First-principles data

[B2GP-PLYP-D3(BJ)//ωB97X-D3(BJ)] the gas-phase dissociative electron attachment e⁻ + GeH3(SMe) → GeH3⁻ + SMe (remark: not checked against measurements): thermodynamic energy threshold E_thr at 0 K = 1.62 eV